Computed values

| Compound | Space group | System | Theory | Remark | net magnetic moment μ [μB per atom] |
|---|---|---|---|---|---|
| Cr2O6Re(100) surface | No. 136 | 6.7 Å thick layer | r2SCAN meta-GGA | - | 0.70 |
| Co2Cu6Ni3Pt5 | No. 1 | - | HSE06 hybrid DFT | - | 0.49 |
| Co5IrNi(100) surface | No. 107 | 6.3 Å thick layer | BLYP | - | 1.33 |
| Ba2LiO6Ru(110) surface | No. 225 | 11.3 Å thick layer | optB88-vdW | - | 0.08 |
| Rb2OsF6 | Fm-3m | (111) surface, 14.9 Å film | r2SCAN+D3(BJ)-ATM | - | 0.22 |
| Co5FeNi12(100) surface | No. 65 | 10.4 Å thick layer | r2SCAN+rVV10 | - | 1.14 |
| Au2Ni | - | slab cut parallel to the (001) plane, about 13 Å thick, with copper in place of the outermost gold | DFT (PBEsol) | - | 0.08 |
| Mg2MnSe3 | No. 44 | - | HSE06 hybrid DFT | not the ground state | 0.83 |
| Co3Mn(100) surface | No. 139 | 8.6 Å thick layer | HSE06 hybrid DFT | - | 2.36 |
| Cu3Ni7(100) surface | No. 12 | 12.3 Å thick layer | DFT (PBEsol) | - | 0.35 |
| Co4FeNi7(001) surface | No. 2 | 18.0 Å thick layer | HSE03 | - | 1.39 |
| Co2Ni4Pd(11-20) surface | No. 160 | 6.3 Å thick layer | r2SCAN meta-GGA | - | 1.03 |